{"compound": "monoclinic zirconium(IV) oxide", "system": "nitrogen–strontium defect pair (N_O–Sr_Zr), charge +2, spin 1/2, on the O site with 3 Zr at a mean 2.09 Å, about C1 symmetry, nucleus: Zr with 7 O at 2.01 to 2.35 Å, 3.15 Å from the atom with the most spin", "method": "DFT-HSE06", "remark": "the isotropic part is numerically unsure by about 3 MHz; the isotropic part lacks core polarization", "smallest-magnitude principal value of the ⁹¹Zr hyperfine tensor [MHz]": -11.5, "intermediate-magnitude principal value of the ⁹¹Zr hyperfine tensor [MHz]": -11.8, "zirconium-91 principal hyperfine coupling (largest in magnitude) [MHz]": -18.3}